Calculated properties

Ag6Au2Ga (C2/m) | r2SCAN | L* (CIELAB colour) 89 | a* (CIELAB colour) 1 | CIELAB b* 5 | C*ab 5
BaPt₂GaSi (No. 129) | r2SCAN | L* (CIELAB colour) 80 | a* (CIELAB colour) -7 | CIELAB b* 6 | C*ab 9
Ca₂Ni₂Si (No. 15) | r2SCAN | L* (CIELAB colour) 79 | a* (CIELAB colour) 1 | CIELAB b* 6 | C*ab 6
BaAg₂InGe (No. 44) | r2SCAN | L* (CIELAB colour) 77 | a* (CIELAB colour) -6 | CIELAB b* -2 | C*ab 6
TiCo2Zn (P4/mmm) | r2SCAN | L* (CIELAB colour) 79 | a* (CIELAB colour) 2 | CIELAB b* 3 | C*ab 4
Sc₂Rh₅InSi₂ (No. 127) | r2SCAN | L* (CIELAB colour) 77 | a* (CIELAB colour) 1 | CIELAB b* 8 | C*ab 8
V6Mo5As (Immm) | r2SCAN | L* (CIELAB colour) 81 | a* (CIELAB colour) 2 | CIELAB b* 0.00 | C*ab 2
Ba₂Au₃Ga (No. 25) | r2SCAN | L* (CIELAB colour) 73 | a* (CIELAB colour) 4 | CIELAB b* -1 | C*ab 4
Gd3ZrO (Pm-3m) | r2SCAN | L* (CIELAB colour) 79 | a* (CIELAB colour) 0.00 | CIELAB b* 2 | C*ab 2
Mg₃CuGa₁₂ (No. 123) | r2SCAN | L* (CIELAB colour) 95 | a* (CIELAB colour) 2 | CIELAB b* 0.00 | C*ab 2
Sc₄Rh₃Ir (No. 139) | r2SCAN | L* (CIELAB colour) 75 | a* (CIELAB colour) 7 | CIELAB b* 23 | C*ab 24
Zr₂Pd₂Cu (No. 127) | r2SCAN | L* (CIELAB colour) 76 | a* (CIELAB colour) 0.00 | CIELAB b* 1 | C*ab 1